Simulation summary

Compound & System & Method & Remark & Adsorption energy E_ads (negative = exothermic) [eV] \\
\hline
CH4 adsorbed on the α-quartz SiO2 (0001) surface (9.7 geminal silanols nm⁻²) & molecular adsorption, coverage 0.70 nm⁻² & RPA+rSE@PBEsol//r2SCAN+rVV10 & the same calculation in CCSD(T)-corrected RPA+rSE missed its lab check & -0.13 \\
SiHCl3/Si(100)-(2×1)-Cl (one Cl bonded to each dimer atom) & molecular adsorption, coverage 0.85 nm⁻² & HSE06-D3//r2SCAN+rVV10 & not checked against measurements & -0.33 \\